Calculated properties

Compound & Symmetry & Case & Functional & Remark & Calculated bandgap [eV] \\
\hline
BaAuGe & P$\bar{6}$m2 & (11$\bar{2}$0) surface plane, thickness t = 4.4 Å & HSE & - & 0.00 \\
ScSeS & P21 & (100) surface, 14.7 Å film & HSE & doubtful: the cells may differ in a second way, such as a distortion that only some of them made, so their differences needn't come from the stated change & 1.39 \\